DFT results

Formula & Case & Method & Remark & Segregation energy from a substitutional site in bulk Mo (negative if bound) [eV] \\
\hline
arsenic at the Σ19 (116)[1-10] symmetric tilt boundary of body-centered cubic Mo & solute on the Mo site 0.8 Å away from the interface plane, boundary area of 0.61 nm² per solute atom & r2SCAN meta-GGA & this method missed its lab check & -0.95 \\